First-principles data

| crystal | symmetry | system | functional | surface energy of the lowest termination of (010) at the B-rich limit [J/m²] | work function of the lowest termination of (010) at the B-rich limit [eV] |
|---|---|---|---|---|---|
| beta-tungsten monoboride | Cmcm | face: (0 1 0), rich: B | DFT (r2SCAN) | 2.60 | 4.55 |